First-principles data

Formula, Symmetry, System, Method, Remark, Result, expt.
GeBr3, R-3, with the lattice vectors of GeI3, HSE06+D3, -, computed min. direct gap 3.902 eV, -
FeIn2SnO6, R-3, (0001)-layered antiferromagnetic order, DFT-PBEsol, -, density ρ 6.736 g/cm3; nearest-neighbor distance averaged over all atoms 2.090 Å, -
In2Al5P3As4, R3m, at 2 GPa, DFT-r2SCAN, -, volume 23 Å³ per atom, -
4H-germanium, P63/mmc, "[11-20], [1-100] shear strain component = +4.5%", DFT-r2SCAN, -, energy relative to the unstrained structure 8.114 meV atom⁻¹; shear stress τ 2.528 GPa, -
CaYIr2Ga, Imm2, -, DFT-HSE06, without LO-TO splitting, maximum zone-center phonon frequency (no LO-TO splitting) 232 cm^-1, -
NaScAg2Cl6, R3, -, optPBE-vdW, doubtful, hole effective mass mh* harmonically averaged over directions 3.841 m₀; Hill-averaged shear modulus GH 9.76 GPa; Young's modulus E in the Hill approximation 26.25 GPa; C11 50.06 GPa; C12 29.38 GPa, -
AuIn, Pnma, under uniaxial strain of +2.4% in the [100] direction, rev-vdW-DF2, -, electronic density of states near the Fermi level (within about 0.2 eV) 0.315 states/eV per atom, -
zinc-blende beryllium sulphide, -, "(111) biaxial strain, ε = -0.75%", WC, -, volume 14 Å³ per atom, -
Ag3PO4, I-42m, -, SevenNet-0 (machine-learned potential), -, E_form -1.1 eV/atom, Ag3PO4 (P-43n): formation enthalpy -988.31 kJ/mol
Ga5Al3As8, R3m, under uniaxial strain of -1% in the [11-20] direction, PET-MAD-S 1.6 (machine-learned potential), -, energy relative to the unstrained structure 0.774 meV atom⁻¹; axial stress under uniaxial loading (tensile positive) -1.082 GPa, -
RuNi2Pt2Pd, P4mm, -, DFT-PBEsol, -, volume 13 Å³ per atom, -
V3Se2Te4, P-6m2, -, DFT (LDA), doubtful: it includes the strain energy of another functional's geometry, E_form -0.4 eV/atom, -